Computed values

- a free-standing (100) film of 6 cation layers cut from θ (C2/m) Al2O3, indexed on a 11.8 × 2.9 × 5.6 Å cell, 2×1 cell, with 2 H2O taken up on each face per 33 Å² cell: r2SCAN+rVV10 (remark: not checked against measurements) surface excess stress parallel to the cell edge of length 5.81 Å (positive values indicate tension) 0.10 N/m, surface stress perpendicular to the 5.81 Å cell edge (tensile positive) 0.88 N/m, shear surface stress along the 5.81 Å cell edge (absolute value) 0.03 N/m